r2SCAN+rVV10 run on MoO2Cl2 on unterminated Ge(111)-(2×2) adatom/rest-atom surface, non-dissociative adsorption, θ = 0.60 nm⁻² (remark: partly dissociated, with a bond stretched by over 18%; a bond of the surface opens) finished: deformation energy of the substrate = 1.64 eV, distortion energy of the adsorbate, E_dist,ads = 4.10 eV, adsorbate-slab interaction energy, excluding deformation energies = -7.26 eV, change in nonlocal dispersion energy on adsorption = -0.39 eV, change in zero-point energy upon adsorption = 0.00 eV, largest harmonic wavenumber of the adsorbed species = 1024 1/cm
PBEsol ΔSCF on HSE06 geometries run on Al2O3 film on the Al0.25Ga0.75N(0001) substrate, N atom (bonded to 2 Al at 1.89 to 1.90 Å and 2 Ga at 1.96 to 1.97 Å; 3.2 Å from the defect's centre; 4.1 Å into the Al0.25Ga0.75N from the interface at the Ga face (0001) of Al0.25Ga0.75N) at an N vacancy (charge 0; spin moment 1 μB; 4.0 Å into the Al0.25Ga0.75N from the interface at the Ga face (0001) of Al0.25Ga0.75N) in a stack (remark: atoms' shifts narrowly missed their lab check; one small model of the interface; the glass has partly ordered; the mean of any spin-split line) finished: N 1s core-level shift (CLS) from the mean binding energy inside the Al0.25Ga0.75N in the absence of the defect = -0.30 eV
LAK on r2SCAN geometries run on amorphous In-Ga-Zn oxide (In:Ga:Zn = 1:3:6), metal with the most spin at an O vacancy holding one H (charge 0; with one electron trapped on metals) (remark: not checked against measurements; a learned potential made the glass; the isotropic part lacks core polarization; such forms are almost never the stable ones; most sites may ionize in a larger cell) finished: ¹¹⁵In isotropic hyperfine interaction, mean over 4 In sites = 5531 MHz, ¹¹⁵In isotropic hyperfine parameter a_iso (lower end of the range over 4 sites where that metal is In) = 4256 MHz, Fermi-contact term of the ¹¹⁵In hyperfine interaction (highest value among 4 sites where that atom is In) = 6799 MHz, 1σ spread of ¹¹⁵In A_iso over 4 sites where that metal is In = 1137 MHz, average isotropic hyperfine coupling of zinc-67 over 8 sites where that is Zn = 339 MHz, lowest isotropic hyperfine coupling of zinc-67 over 8 sites where that is Zn = 246 MHz
r2SCAN+rVV10 run on one Si atom on free-standing monolayer 1H-MoS2 with two S vacancies, one in each face and as close as they can be (remark: r2SCAN+rVV10 missed the one such barrier measured; bonds of the sheet break open; only between two bound sites, not for getting free; assumes that the spin changes freely) finished: activation energy for crossing the sheet from the site where it lands = 2.48 eV
G0W0@ωB97X-D3(BJ)//ωB97X-D3(BJ) run on gaseous TiF4(thf), name: tetrafluoro(tetrahydrofuran)titanium (remark: not checked against measurements) finished: vertical ionization energy from occupied level 19 (counted from the HOMO, degenerate levels as one) = 25.8 eV, vertical ionization energy from occupied level 20 (counted from the HOMO, degenerate levels as one) = 33.2 eV, vertical ionization energy from occupied level 21 (counted from the HOMO, degenerate levels as one) = 35.6 eV
rev-vdW-DF2//r2SCAN+rVV10 run on CO adsorbed on GaN(0001), F-terminated at θ = 3/4 with respect to top Ga, non-dissociative adsorption, θ = 0.95 nm⁻² (remark: not checked against measurements; the slab has an unscreened polarization field) finished: adsorption energy, negative when adsorption is favourable = -0.81 eV
LDA + Kubo-Greenwood on PBEsol geometries run on Ta in No. 229, random substitution of tantalum by zinc, c = 3.0/100 per lattice site, no phonons, direction-averaged finished: residual resistivity ρ0 = 15.4 μΩ cm, residual electrical resistivity normalized by defect concentration = 5.1 μΩ cm per % of sites
harmonic transition-state theory on r2SCAN+rVV10//rev-vdW-DF2 run on reaction MoO2(acac)2* → MoO2(CH3C(O)CC(CH3)O)(acac)* + H* on Mo(110) precovered with 9.1 CO per nm², 1.75 nm² cell, acac: acetylacetonate (remark: the same calculation in rev-vdW-DF2 missed its lab check on clean surfaces' barriers; may be too fast, as any rise to the separated fragments isn't counted) finished: base-10 logarithm of the forward reaction rate constant in s⁻¹ at 200 °C = 5.6, base-10 logarithm of the forward reaction rate constant in s⁻¹ at 300 °C = 6.8, base-10 logarithm of the forward reaction rate constant in s⁻¹ at 400 °C = 7.7, log₁₀ of the reaction probability per gas-surface collision at 300 °C, without blocking by the layer = 0.0
RPBE//r2SCAN+rVV10 run on initially clean Si(100)-p(2×2) with buckled dimers after adsorption of 3.4 I atoms per nm², reaction HI(g) → I(surface) + 1/2 H2(g), 1.18 nm² supercell (remark: r2SCAN+rVV10 missed its lab check on metals) finished: integral reaction energy at this coverage, averaged from zero coverage = -1.48 eV
G0W0@ωB97X-D3(BJ)//ωB97X-D3(BJ) run on gaseous Sr(allyl), name: (allyl)strontium (remark: not checked against measurements) finished: vertical ionization energy from occupied level 1 (counted from the HOMO, degenerate levels as one) = 5.3 eV, vertical ionization energy from occupied level 2 (counted from the HOMO, degenerate levels as one) = 7.3 eV, vertical ionization energy from occupied level 3 (counted from the HOMO, degenerate levels as one) = 11.0 eV, vertical ionization energy from occupied level 4 (counted from the HOMO, degenerate levels as one) = 12.4 eV, vertical ionization energy from occupied level 5 (counted from the HOMO, degenerate levels as one) = 12.9 eV, vertical ionization energy from occupied level 6 (counted from the HOMO, degenerate levels as one) = 14.3 eV
r2SCAN+rVV10 run on layered hexagonal (held flat) AlN with Mg on 16.7% of the cation sites and Hf on 16.7% of the cation sites, clamped to the wurtzite phase's (0001) plane at +3% biaxial strain, one quasi-random Al32Mg8Hf8N48 cell finished: effective coordination number of aluminum = 4.1, d_mean(Al), bond length = 1.921 angstrom, effective coordination number of magnesium = 4.5, d_mean(Mg), bond length = 2.063 angstrom, effective coordination number of hafnium = 4.6, d_mean(Hf), bond length = 2.063 angstrom
CCSD(T)//ωB97X-D3(BJ) run on SiCl(CH3)3 + CH3 → SiCl(CH2)(CH3)2 + CH4 (abstraction, gas phase) (remark: the same calculation in ωB97M-V missed its lab check on activation energies) finished: enthalpy of activation at 298 K (doublet pathway, from separated reactants) = 52.6 kJ/mol
PBEsol on HSE06 geometries run on 3C-SiC in No. 216, Mg dopant on a Si site, 3C, q = 0, S = 1, ~C_3v finished: total spin-up minus spin-down population of the C atoms = 1.78 electrons, total spin-up minus spin-down population of the Mg atoms = 0.09 electrons, total spin-up minus spin-down population of the Si atoms = 0.13 electrons
RPBE//r2SCAN+rVV10 run on β-ZrF4(100) plus one ZrF4 formula unit, reaction Zr(OiPr)* + 3 F* → ZrF3(OiPr)(g) at the added Zr atom (originally bonded to 6 F), 1.54 nm² supercell (remark: not checked against measurements) finished: etch product desorption energy = -0.64 eV
r2SCAN+rVV10 run on β-Si3N4(0001) with 6.0 NH2 and 6.0 NH per nm², etch step (*N)2(*NH)ZrF + HCl(g) → (*N)2ZrClF···*NH2 (HCl adding across the Zr-N back bond (to *NH); Zr in place of the reacting Si atom; the site also has a dative bond to *NH), 1.50 nm² cell (remark: not checked against measurements) finished: ΔE (separated reactants → product) = -1.61 eV
HSE06 + transition-state theory with r2SCAN prefactors run on H interstitial in amorphous In-Ga-Zn-O (In:Ga:Zn = 2:1:1), sample #3, 171 atoms (remark: a learned potential made the glass; the activation energy is too high, to judge by measurements) finished: effective activation energy of defect diffusion, charge state +1, 100 to 400 °C = 1.27 eV, log10 of the frequency factor D0 for diffusion in cm²/s, charge +1, 100–400 °C = -0.7
HSE06 on r2SCAN geometries run on GaN (space group P63mc) doped with 1.2×10²¹ cm⁻³ Y (2.78% of the Ga sublattice), periodic charge-neutral doping, pristine r2SCAN lattice constants, SOC not included (remark: not checked against measurements) finished: number of mobile carriers per dopant in the bands of the host = 0.00, calculated undoped band-gap energy Eg0 = 3.199 eV, calculated Eg between filled and empty bands (doped supercell, sampled k-points) = 3.284 eV
PBEsol ΔSCF on r2SCAN+rVV10 geometries run on Si0.5Ge0.5(100), with OH on each dimer's Si and H on its Ge, on alternate sides of the row, I atom (bonded to Si of the surface) of reacted SiH2I2 (split into H2ISi (on Ge) and I (on Si)), coverage 0.82 per nm² (remark: not checked against measurements; one random arrangement of the alloy; other products may be lower) finished: I 3d5/2 core-electron binding energy shift (ΔCEBE) relative to I bound to Si in an isolated SiH2I2 molecule = -2.46 eV
harmonic transition-state theory on optB88-vdW//rev-vdW-DF2 run on the reaction CH3CH2OH* → CH3CHOH* + H* on Ru(0001) precovered with 9.8 O per nm², 1.02 nm² cell (remark: the same calculation in rev-vdW-DF2 missed its lab check on clean surfaces' barriers; the barrier may be too high, as the path starts above the reactants' lowest state) finished: base-10 logarithm of the forward reaction rate constant in s⁻¹ at 200 °C = 0.8, base-10 logarithm of the forward reaction rate constant in s⁻¹ at 300 °C = 3.0, base-10 logarithm of the forward reaction rate constant in s⁻¹ at 400 °C = 4.5, log10 of the backward rate constant in site⁻¹ s⁻¹ at 300 °C and unit coverages = 10.7
LAK on r2SCAN geometries run on In-Ga-O in the amorphous phase (In:Ga at. ratio 1:5), O atom (bonded to 3 Ga at 1.82 to 1.97 Å) (the lower in coupling of 2 such), pristine structure from quench run 7 (remark: such values missed their lab check; a learned potential made the glass; the sign means little, as η is near 1) finished: ¹⁷O quadrupole coupling constant (C_Q) = -4.91 MHz
LAK ΔSCF on r2SCAN geometries run on TaN–monoclinic HfO2–TaN junction with all three layers (001)-oriented, Hf atom (bonded to 5 O at 1.99 to 2.25 Å and 1 Cl at 2.52 Å; bonded to the added Cl; 3.5 Å into the monoclinic HfO2(001) from the electrode's outer plane) at Cl on O's site (2.2 Å into the monoclinic HfO2(001) from the electrode's outer plane) in a stack (remark: atoms' shifts narrowly missed their lab check; one small model of the interface; the stack has a lower, rebuilt form; without the defect, a final state screened by an electron from the metal, up to 1 eV under the poorly screened one; a final state screened by an electron from the metal, up to 1 eV under the poorly screened one; the frozen core made Hf's shifts 21% too large in test molecules) finished: Hf 4f BE shift vs. the same atom without the defect = -0.08 eV
optB88-vdW//rev-vdW-DF2 run on dissociation of adsorbed SiH2Br2 to adsorbed SiHBr2 and H on Sc/Si-terminated ScSi(010) (unit cell with c < a < b) (remark: the same calculation in rev-vdW-DF2 missed its lab check; an adsorbate has partly split; it probably has a faster way to split; further bonds break past the saddle; the top lies below the separated reactants or products) finished: transition-state energy relative to the adsorbed reactant = 0.60 eV
PBEsol ΔSCF on HSE06 geometries run on Hf0.5Zr0.5O2 (orthorhombic, (100) orientation) on SiO2 (amorphous), Zr atom (bonded to 6 O at 1.98 to 2.41 Å; 7.3 Å from the defect's centre; 1.5 Å into the orthorhombic Hf0.5Zr0.5O2 from the interface) at an O vacancy with added H (charge +3; 1.4 Å into the amorphous SiO2 from the interface) in a stack (remark: atoms' shifts narrowly missed their lab check; one small model of the interface; the alloy is an ordered stand-in; includes a wider rearrangement of the stack; atoms move off their sites; the passivant doesn't stay bonded at the defect) finished: Zr 3d XPS shift relative to the mean line of pristine orthorhombic Hf0.5Zr0.5O2 = 0.78 eV, Zr 3d initial-state shift relative to the mean line in orthorhombic-phase Hf0.5Zr0.5O2 without the defect = 0.79 eV, final-state binding-energy shift ΔE_final of Zr 3d w.r.t. the interior average of defect-free o-phase Hf0.5Zr0.5O2 = -0.01 eV
r2SCAN+rVV10 run on bare α-Al2O3(0001), B atom (in BCl2; bonded to 2 Cl, and to O of the surface) of the adsorbed product of the step BCl3 → BCl2* + Cl*, coverage 0.73 per nm² (remark: the product may have lower forms) finished: B-Cl bond length (min) = 1.75 angstrom, maximum B–Cl bond length = 1.82 angstrom, distance from adsorbate B to the bonded surface O atom = 1.33 angstrom, vertical offset Δz from the highest non-H atom of the pre-adsorption surface = 1.6 angstrom